Simulation summary

We ran DFT-r2SCAN on a (100)-oriented surface of calcium aluminum vanadium oxide Ca5Al6V4O24 [C2] and found that its surface energy is 1.02 J/m2. We ran r2SCAN+rVV10 on the rubidium lutetium scandium telluride Rb3Lu2Sc7Te12 [C2/m] and found that its magnetic moment is 0.00 μB/atom.